Simulation summary

Calculations on B3CoV (1 5 1) (Cmcm, orthorhombic) (without spin polarization) with PBEsol yield an electron work function of 4.9 eV.

Calculations on CNb3Si3W2 (1 1 0) (C2/m, monoclinic) with r2SCAN+rVV10 yield an electron work function of 4.8 eV.

With r²SCAN, we obtain for IrOs3Y2 (0001) (R-3m, rhombohedral) an electron work function of 2.7 eV.

Calculations on HfZn (3 1 0) (Pm-3m, cubic) with r²SCAN yield an electron work function of 4.0 eV.

Calculations on PRu2Tb (0 1 1) (Pnma, orthorhombic) with r²SCAN yield an electron work function of 2.9 eV.

Calculations on B36CaV17 (0001) (P6/mmm, hexagonal) with r²SCAN yield an electron work function of 3.1 eV.

With r²SCAN, we obtain for the (111) surface of TiV4MnRu2 (P4/mmm) an electron work function of 4.3 eV.

Calculations on B4Cr5 (0 7 1) (Immm, orthorhombic) with r²SCAN yield an electron work function of 5.0 eV.

Calculations on N9Ta7 (2 0 3) (C2/m, monoclinic) with r²SCAN yield an electron work function of 3.2 eV.

With r²SCAN, we obtain for Cr2MnN3 (11-22) (P6322, hexagonal) an electron work function of 4.0 eV.

Calculations on Cr2Mo2O12V (1 0 0) (Pbcn, orthorhombic) with r²SCAN yield an electron work function of 7.1 eV.

With r²SCAN, we obtain for the (105) surface of Fe2IrAl2 (I4/mmm) an electron work function of 4.7 eV.